Within optB88-vdW//rev-vdW-DF2, the reaction HCHO* → HCO* + H* on Rh(111) precovered with 1.9 (Cp) per nm² (1.57 nm² cell) (remark: not checked against measurements) is found to have a ΔE_rxn (species adsorbed separately) of -0.45 eV.